Crystal & System & Functional & Remark & Result \\
\hline
C49-ZrSi2(001)/O (7.3 nm⁻²)/C49-ZrSi2(001) structure & layers listed bottom to top, close-packed directions aligned & DFT (r2SCAN) & this method missed its lab check; an idealized interface; the parted faces rebuild; a lower structure may exist & W_sep,min 1.38 J/m2 \\
the reactant complex of the gas-phase ligand exchange BBr3 + AlCl3 → BBr2Cl + AlBrCl2 & singlet & PBE0-D3(BJ)//ωB97X-D3(BJ) & not checked against measurements & enthalpy relative to the separated reactants at 298 K -34.8 kJ mol⁻¹ \\